Calculated properties

| formula | symmetry | system | method | work function [eV] |
|---|---|---|---|---|
| TiTa2W8 | - | (001) film, about 14 Å thick (on the ordered crystal's own axes), with Mo for the outermost W | HSEsol | 3.85 |
| Hf₂CrRh | P4/mmm | (110) facet, film thickness 9.0 Å | r²SCAN | 4.07 |
| IrAl₆Si₂ | P6̄2m | (101̄0) facet, film thickness 5.8 Å | mBEEF | 4.27 |
| MgLa₂Co₂ | P4/mbm | (101) facet, film thickness 8.7 Å | HSE06 | 2.36 |
| Ba3Cu2O5 | - | (010) film, about 8 Å thick (on the ordered crystal's own axes) | r²SCAN | 3.25 |
| MgRuGa | Amm2 | (100) facet, film thickness 6.3 Å | HSE06 | 4.33 |
| YAu₄ | C2/m | (001) facet, film thickness 9.4 Å | LDA | 5.03 |
| Sr₂Mg₆Sn₃ | P6̄2m | (101̄0) facet, film thickness 7.5 Å | r²SCAN | 3.46 |